Computed values

We ran rev-vdW-DF2 on C5H5ClIN (P21/m) and found that its calculated band gap is 2.00 eV.

We ran HSEsol on Fe2Si8As3P5 (P1) (P1 ordering, 42% unlike pairs) and found that its calculated band gap is 1.74 eV.